{"formula": "In2BSb3 (100)", "sg": "No. 119", "case": "8.5 Å slab", "xc": "HSE06 hybrid DFT", "remark": "doubtful", "calculated band gap [eV]": 0.21}
{"formula": "Sc4GeBiTe2", "sg": "No. 10", "xc": "r2SCAN+SOC", "volume [Å³/atom]": 24.9}